formula; space group; case; method; remark; cleavage energy Ecl [J/m2]
InGa5Te4S2; Cm; sheet, 3 layers; rVV10; doubtful; 0.35
orthorhombic ordered SnS0.5Se1.5; Pmn21; freestanding sheet, 2-layer; r²SCAN+D3(BJ); -; 0.30
monoclinic tin(II) iodide (SnI2); C2/m; freestanding sheet, 1L nanosheet; r²SCAN+rVV10; -; 0.18
trigonal HfZr2S6; P-31m; freestanding sheet, 2-layer; r²SCAN+D3(BJ); -; 0.35
trigonal hafnium tungstate (HfW2O8); P-3m1; freestanding sheet, 3-layer; r²SCAN+D3(BJ); -; 0.56
Mo2S2SeTe; C2/m; sheet, 2 layers; r²SCAN+rVV10; -; 0.38
monoclinic ordered GeSb2S0.5Te3.5; Pm; freestanding sheet, 1L nanosheet; r²SCAN+rVV10; -; 0.35
rhombohedral Zr2TaSe6; R-3; freestanding sheet, 1L nanosheet; r²SCAN+D3(BJ); -; 0.40
16H polytype of cadmium iodide; P63mc; freestanding sheet, 1L nanosheet; rVV10; -; 0.27
SnGeIn4Te8; C2/m; sheet, 2 layers; r²SCAN+rVV10; -; 0.17
monoclinic Hf2PtSe3Te3; Cm; freestanding sheet, 2-layer; HSE06+D3; -; 0.28
rhombohedral lutetium oxybromide (LuOBr); R-3m; freestanding sheet, 1L nanosheet; r²SCAN+D4; -; 0.17